Simulation summary

We ran HSE06 hybrid DFT on UCuSn (space group P6_3/mmc) (+1% equibiaxial strain in (0001)) and found that its mean density of states in a window of roughly ±0.2 eV centred on E_F is 0.496 states/eV per atom, its degree of spin polarisation around E_F is 9.41 % and its largest single-site spin moment (m_max) is 2.392 μB.

When PtCu3 (space group P4/nmm) (+2.4% equibiaxial strain in (001)) is calculated with r2SCAN meta-GGA, the mean density of states in a window of roughly ±0.2 eV centred on E_F is 0.438 states/eV per atom and the mean in-plane stress σ_∥ (positive = tensile) is 1.238 GPa.

We ran HSEsol on ordered Hf0.5Ti2.5Sn2 (space group P4/m) (+1.5% equibiaxial strain in (001)) and found that its mean density of states in a window of roughly ±0.2 eV centred on E_F is 0.596 states/eV per atom.

When Ni2CoTaO6 (space group R3) is calculated with r2SCAN meta-GGA (remark: doubtful: the run may have ended in a false, metastable or unconverged electronic or spin state), the mean density of states in a window of roughly ±0.2 eV centred on E_F is 0.416 states/eV per atom and the degree of spin polarisation around E_F is -96.65 %.